DFT results

When a surface Al atom (bonded to 3 O, and to I of the adsorbate; 0.5 Å above the adsorbate-free surface's top heavy atom) beside reacted HI (split into I (on Al) and H (on O)) on clean α-Al2O3(0001) slab (coverage 0.73 per nm²) is calculated with r2SCAN on r2SCAN+rVV10 geometries (remark: other products may be lower), the Bader charge of Al (ground state) is 2.43 e and the Bader charge of Al (with the core hole, counting its charge) is 2.59 e.

When the aqueous equilibrium [Ni(C4H4O6)(H2O)5] ⇌ [Ni(C4H3O6)(H2O)3]⁻ + 2 H2O + H⁺ (ligand, in any protonation state: L-tartrate) is calculated with r2SCAN-D4/SMD//B3LYP-D4 with no outer waters and a literature proton hydration energy (remark: the same calculation in ωB97M-V/SMD missed its lab check; the method's mean absolute error on like measurements is 4.0 log units), the pKa at 25 °C is 11.1.

When decomposition of adsorbed CHCO to adsorbed CH and adsorbed CO on the Mo(321) surface is calculated with r2SCAN+rVV10//rev-vdW-DF2 (remark: not checked against measurements), the reaction energy (each species adsorbed separately) is -0.03 eV.

When the reaction [C2H3O2]* + Mo(NMe2)4 → NMe2* + [C2H3O2]Mo(NMe2)3* (Mo(NMe2)4 = tetrakis(dimethylamido)molybdenum) at a full inhibitor layer of acetic acid (bound by AcOH → C2H3O2* + ½ H2; 5.6 per nm²) on clean TiN(100) (1.78 nm² cell, gas at 10 Pa) is calculated with transition-state theory on r2SCAN+rVV10 (remark: not checked against measurements; from a constrained structure, not a true saddle; its electronic state is in doubt; with estimated vibrations), the log10 of the prefactor of the reaction from the adsorbed state in s⁻¹ (250 °C) is 8.0 and the log10 of the rate constant of the reaction from the adsorbed state in s⁻¹ (250 °C) is -24.7.

When the TaF⁻ + H dissociation channel of electron attachment to an isolated TaHF molecule is calculated with PBE0-D3(BJ)//ωB97X-D3(BJ) (remark: not checked against measurements; a ground state's spin is unsure), the thermochemical threshold energy at 0 K is 2.22 eV.

We ran r2SCAN+rVV10//rev-vdW-DF2 on the elementary step CHOH* → CH* + OH* over the Si termination of C49-TiSi2(021) indexed with a < c < b (remark: the same calculation in rev-vdW-DF2 missed its lab check) and found that its activation barrier from the adsorbed reactant is 0.66 eV.

We ran ωB97X-D3(BJ) on gaseous BCl3(SMe2)⁺ (doublet, in loosely held pieces, cation of: trichloro(dimethyl sulfide)boron) and found that its shortest B-Cl distance is 1.708 Å and its B-S distance is 3.721 Å.

We ran B2GP-PLYP-D3(BJ)//ωB97X-D3(BJ) on the reaction Ru(C2H4)(CO)3(g) + e⁻ → Ru(C2H4)(CO)2⁻(g) + CO⁺(g) + e⁻ (remark: not checked against measurements) and found that its thermochemical threshold energy at 0 K is 14.20 eV.

When the reaction OH* + HCOOH → O2CH* + H2O on amorphous HfO2 with 6.7 OH per 100 Å² of surface (1.19 nm² cell) is calculated with ωB97M-V//r2SCAN+rVV10 (remark: not checked against measurements; one patch of a glass that a learned potential made), the reaction energy (from the separated reactants to the adsorbed products) is -1.61 eV, the reaction energy (from the separated reactants to the separated products) is -0.43 eV and the desorption energy of the gaseous product is 1.17 eV.

We ran r2SCAN on r2SCAN+rVV10 geometries on reacted Zr(NMe2)4 (turned into C8H25N4Zr (with H from the slab, on Ga and O)) on amorphous InGaZnO4 with 6.9 OH per nm² (coverage 0.86 per nm²) (remark: one small patch, and a learned potential made the glass; the surface is metastable, as it has a lower form; other products may be lower) and found that its shift of the vacuum level by the adsorbate (relative to the adsorbate-free surface) is -0.56 eV.

We ran detailed balance with unit sticking on r2SCAN+rVV10//rev-vdW-DF2 on H2 on Ni(111) (remark: the same calculation in rev-vdW-DF2 missed its lab check on binding energies) and found that its log10 of the desorption rate constant in s⁻¹ (200 °C) is 10.9, its log10 of the desorption rate constant in s⁻¹ (300 °C) is 11.4 and its log10 of the desorption rate constant in s⁻¹ (400 °C) is 11.7.

We ran ωB97M-V//PBE0-D3(BJ) on the gas-phase reaction Cu(dmap) → Cu + dmap (dmap: 1-dimethylamino-2-propoxo) (remark: not checked against measurements) and found that its bond dissociation enthalpy at 298 K is 304.7 kJ/mol, its Gibbs energy of reaction at 298 K and 1 bar is 262 kJ/mol, its Gibbs energy of reaction at 500 K and 1 bar is 233 kJ/mol and its Gibbs energy of reaction at 700 K and 1 bar is 204 kJ/mol.

When niobium trisulfide-HP (r2SCAN structure, axes b < a < c) is calculated with PBEsol + Boltzmann transport with a constant mean free path (remark: the same calculation in r2SCAN missed its lab check; without dispersion, so weakly bound layers or chains may lie too far apart; a component's sign depends on the scattering that is assumed; so anisotropic that a polycrystal's value can lie far from the mean; numerically unsure, as it hardly conducts in one direction), the ordinary weak-field Hall coefficient at 295 K (negative if electron-like) (averaged over directions) is -26.6 ×10⁻¹⁰ m³/C.

When the formation of H2SO4 and Si(OH)4 from H2O and Si(OH)3(OS(O)2(OH)) in an aqueous medium (undissociated molecules at 1 mol/L in pure water, no explicit solvent) is calculated with DLPNO-CCSD(T)/CBS//B3LYP-D4 plus ωB97M-V/SMD solvation (remark: checked against only a few measurements), the Gibbs energy of reaction at 25 °C is -13.0 kJ/mol.

When a stack of α-In2Se3 (fourfold side down), α-In2Se3 (fourfold side up) and α-In2Se3 (fourfold side down) (bottom to top) in AbBcA BaCcB CaAbC stacking (sites lettered from the bottom, anions in capitals) is calculated with HSE06 on r2SCAN+rVV10 geometries (remark: not checked against measurements), the mean electrostatic potential at layer 2's atoms minus layer 1's (from the bottom) is 19.4 mV and the mean electrostatic potential at layer 3's atoms minus layer 2's (from the bottom) is -9.1 mV.

We ran transition-state theory on HSE06-D3(BJ)//r2SCAN+rVV10 on the reaction AcOH → OAc* + H* (by O-H scission; AcOH = acetic acid) on amorphous TiO2 with 4.1 OH per 100 Å² of surface (1.46 nm² cell, gas at 10 Pa) (remark: r2SCAN+rVV10 missed its lab check on sticking probabilities; one patch of a glass that a learned potential made; the product can fall back, so it assumes a further step that takes 1 s; with estimated vibrations) and found that its log10 of the net rate per site in s⁻¹, ignoring competing reactions (150 °C) is -2.4, its log10 of the net rate per site in s⁻¹, ignoring competing reactions (250 °C) is -3.9, its log10 of the net rate per site in s⁻¹, ignoring competing reactions (350 °C) is -5.6 and its log10 of the net rate per site in s⁻¹, ignoring competing reactions (450 °C) is -6.8.

When the reaction Zn* + 2 HCl(g) + N2H4(g) → Zn vacancy holding 2 H + ZnCl2(N2H4)(g) at a top Zn atom (originally bonded to 3 O) on bare (10-10) surface of wurtzite ZnO (1.34 nm² cell) is calculated with HSE06-D3(BJ)//r2SCAN+rVV10 (remark: not checked against measurements), the overall reaction energy per atom removed is -2.19 eV.

When the transition state of the gas-phase ligand exchange MoO2F2 + AlH(CH3)2 → MoH(O)2F + Al(CH3)2F (singlet path, step 2 of 2) is calculated with ωB97X-D3(BJ), the magnitude of the imaginary frequency is 115 cm-1 and the total Hirshfeld charge on the first reactant's atoms is -0.21 e.

When Ag_Al in aluminum nitride (AlN) (in its lowest form at each charge) is calculated with DD-r2SCAN (remark: not checked against measurements), the relaxation volume (charge 0) is 8.8 Å³, the slope of the formation energy with tensile biaxial strain in the (001) plane (charge 0) is -198 meV/%, the slope of the formation energy with tensile strain under uniaxial stress along [100] (charge 0, minimum over orientations) is -88 meV/% and the slope of the formation energy with tensile strain under uniaxial stress along [100] (charge 0, maximum over orientations) is -36 meV/%.

We ran optB88-vdW//rev-vdW-DF2 on the dissociation of adsorbed HCl into adsorbed Cl and H on Co(0001) (remark: the same calculation in rev-vdW-DF2 missed its lab check; the path may rise further; only an estimate, as no saddle converged) and found that its activation barrier from the adsorbed reactant is 0.12 eV and its energy of the transition state relative to the gas-phase reactant is -0.14 eV.

When the initial uptake of tricarbonyl(trimethylenemethane)ruthenium after the inhibitor acetic acid (100 Pa; a layer with a one-molecule gap in each cell wherever it stays) on clean Mo(110) vs. amorphous SiO2 with 4.1 OH/nm² (precursor at 10 Pa) is calculated with transition-state theory on rev-vdW-DF2//r2SCAN+rVV10 (no better than guessing on published processes) (remark: this method missed its lab check on sticking probabilities; first steps on ideal surfaces, not a film's selectivity; one patch of a glass that a learned potential made; the limits are for a further step that takes 1 s or no time; the reference surface relaxed to a lower form; the slab has a lower form; this approach missed its lab check on selectivity), the lower limit of log10 of the uptake rate on Mo(110) over that on SiO2 (150 °C) is 6.4 and the upper limit of log10 of the uptake rate on Mo(110) over that on SiO2 (150 °C) is 7.9.

When the B_Ga–N_i center in gallium(III) nitride (GaN) (charge +2, spin 1/2, about Cs symmetry, nucleus: Ga with 4 N at 1.91 to 1.94 Å, 4.05 Å from the atom with the most spin) is calculated with PBEsol on HSE06 geometries, the quadrupole coupling eQVzz/h of ⁶⁹Ga is 12.7 MHz and the net spin on the atom (in its Voronoi cell) is 0.004 electrons.

When the reaction of [Cd(H2O)7]²⁺ with H2PO4⁻ in water to give [Cd(H2PO4)(H2O)5]⁺ and 2 H2O (ligand, in any protonation state: phosphate) is calculated with PBE0-D3(BJ)/SMD//B3LYP-D4 with no outer waters (remark: the same calculation in ωB97M-V/SMD missed its lab check; the method's mean absolute error on like measurements is 8.8 log units), the log10 of the binding constant at 25 °C is 6.5.

We ran PBEsol on r2SCAN+rVV10 geometries on rock-salt MgO with 2 Be for Mg in 16 formula units (lowest arrangement found, stress-free, space group Cc, pseudocubic axes a ≤ b ≤ c) (remark: not checked against measurements) and found that its mean Born effective charge of Mg along a is 1.96 e, its mean Born effective charge of Mg along b is 1.96 e, its mean Born effective charge of Mg along c is 1.97 e, its mean Born effective charge of Be along a is 2.01 e, its mean Born effective charge of Be along b is 1.99 e and its mean Born effective charge of Be along c is 1.82 e.